Computed values

## CuSbSe (Pbcn)
r2SCAN+rVV10 results
density: 6.00 g/cm^3
formation energy with respect to competing phases: 37 meV per atom
cohesive energy (E$_{coh}$): 3.34 eV per atom

## tetragonal PbV$_4$O$_9$ (P4/n)
r2SCAN+U results
density: 5.00 g/cm^3
formation energy with respect to competing phases: 26 meV per atom

## orthorhombic KNaLiP$_7$ (P2$_1$2$_1$2$_1$)
r²SCAN results
density: 1.85 g/cm^3
formation energy with respect to competing phases: 33 meV per atom
cohesive energy (E$_{coh}$): 3.15 eV per atom

## orthorhombic rhodium(IV) oxide (Pbcn)
r2SCAN+rVV10 results
density: 7.33 g/cm^3
formation energy with respect to competing phases: 43 meV per atom
cohesive energy (E$_{coh}$): 4.80 eV per atom
electronic density of states at the Fermi level N(E$_F$): 0.20 per eV per atom
observed: RhO2 (P42/mnm): density = 7.2 g/cm³

## cubic Ru$_2$ZrSi (Fm$\bar{3}$m)
r²SCAN results
density: 9.06 g/cm^3
formation energy with respect to competing phases: 0 meV per atom
cohesive energy (E$_{coh}$): 6.52 eV per atom

## Ac2AgSbSe5 (Pnma)
r2SCAN+rVV10 results
density: 7.25 g/cm^3
cohesive energy (E$_{coh}$): 4.38 eV per atom

## orthorhombic Ge$_3$SiO$_8$ (Pmmm)
r²SCAN results
density: 5.80 g/cm^3
formation energy with respect to competing phases: 62 meV per atom
cohesive energy (E$_{coh}$): 5.31 eV per atom

## cubic Nb$_6$RhAl (Pm$\bar{3}$)
r²SCAN results
density: 8.31 g/cm^3
formation energy with respect to competing phases: 11 meV per atom
electronic density of states at the Fermi level N(E$_F$): 0.95 per eV per atom

## tetragonal CuNi$_6$O$_{12}$ (I4$_1$/amd)
r²SCAN results
density: 5.30 g/cm^3
formation energy with respect to competing phases: 18 meV per atom
cohesive energy (E$_{coh}$): 4.39 eV per atom
electronic density of states at the Fermi level N(E$_F$): 0.10 per eV per atom

## indium monoantimonide
r2SCAN+rVV10 results
density: 5.65 g/cm^3
formation energy with respect to competing phases: -185 meV per atom
cohesive energy (E$_{coh}$): 2.91 eV per atom
observed: density = 5.7751 g/cm³ (zincblende, 300 K), cohesive energy = 2.8 eV per atom (zincblende)

## monoclinic AgMnSe$_2$ (Cm)
r²SCAN results
density: 6.13 g/cm^3
formation energy with respect to competing phases: 35 meV per atom
cohesive energy (E$_{coh}$): 3.29 eV per atom
electronic density of states at the Fermi level N(E$_F$): 0.34 per eV per atom

## orthorhombic V$_2$MoO$_8$ (Pmn2$_1$), spin-restricted
r2SCAN+U results
density: 3.71 g/cm^3